AgTe2Se3 (Immm)
functional: r2SCAN+rVV10
occupation n_4d per Ag atom: 9.7
occupied Ag 4d band center relative to the Fermi level: -4.28 eV
occupation n_5s per Te atom: 1.9
occupied Te 5s band center relative to the Fermi level: -11.26 eV
occupation n_5p per Te atom: 3.8
occupied Te 5p band center relative to the Fermi level: -3.16 eV

tetragonal Sn2AlY5 (I4/mcm, no. 140)
functional: r²SCAN
mass per unit volume: 5.17 g/cc